O2SnV [R-3m, no. 166] was studied in DFT (r2SCAN), where its average DOS within approximately ±0.2 eV of the Fermi level equals 0.319 states/eV per atom, its Fermi velocity averaged over the Fermi surface equals 4.659 10⁵ m/s, its electron spin polarization in an energy window around E_F equals 70.38 % and its largest local magnetic moment (spin contribution) equals 1.647 μB.
Within DFT (LDA), C2CoSc [P4/nmm, no. 129] is found to have an average DOS within approximately ±0.2 eV of the Fermi level of 0.179 states/eV per atom.